RPBE + a Boltzmann size-effect model gives hexagonal LuIr3B2 (P6/mmm) (J ∥ [0001] on (10-10), single crystal, Fuchs-Sondheimer-type diffuse surfaces with p = 0) (remark: not checked against measurements; its bulk resistivity comes from a calculation that missed its lab check; the phonons aren't converged; the lattice has imaginary phonons at 295 K in one or more functionals) a film resistivity ρ at t = 5 nm, T = 295 K of 32.3 μΩ cm, a film resistivity ρ at t = 10 nm, T = 295 K of 30.4 μΩ cm and a film resistivity ρ at t = 20 nm, T = 295 K of 29.5 μΩ cm.